Calculated properties

[HSE06] Pb3Zn3S2Se4 [Cm]: calculated E_g (direct) = 1.799 eV